First-principles data

Calculations on a regular Si-Si bond near the interface of SiO2 on Si0.75Ge0.25(001) strained to Si (1.5 Å into the Si0.75Ge0.25 from interface 1) with r2SCAN meta-GGA (remark: one site in one model; shallow levels aren't counted) yield a sole stable charge state within the Si₀.₇₅Ge₀.₂₅ band gap of 0.00 e.